[HSE06] Pb2HfF8 (space group C2/m): computed direct band gap = 6.50 eV
[HSE06] orthorhombic Tl2Cu2SnTe4 (space group Fmm2): computed direct band gap = 0.94 eV
[HSE06] orthorhombic Cs2ZnZrSe4 (space group Fddd): computed direct band gap = 3.45 eV, computed SOC-corrected band gap = 3.44 eV
[HSE06] orthorhombic TlAgSe (space group Pnma): computed direct band gap = 1.22 eV, computed SOC-corrected band gap = 0.91 eV